DFT results

A neutral O monovacancy (site 1 of 4) in monoclinic MgZn$_{3}$O$_{4}$ (Pm) (32-atom cell, from the pure elements) was studied in MACE-MPA-0 (machine-learned potential), where its defect formation energy equals 4.64 eV.

A neutral N monovacancy in rock salt scandium nitride (54-atom cell, Sc-rich) was studied in GGA-PBEsol (remark: doubtful: it includes the strain energy of another functional's geometry), where its defect formation energy equals -0.85 eV.